Computed values

| crystal | symmetry | system | theory | a-axis length [Å] | b-axis lattice constant [Å] | lattice parameter c [Å] | average nearest-neighbor distance at the 6-coordinate dopant site [Å] | volume change per atom [%] |
|---|---|---|---|---|---|---|---|---|
| Zr5TiN6 | Pmmm | Nb substituting for Zr (site 1 of 3), 1 in 10 | DFT-r2SCAN | 3.198 | 4.523 | 9.596 | 2.254 | -1.089 |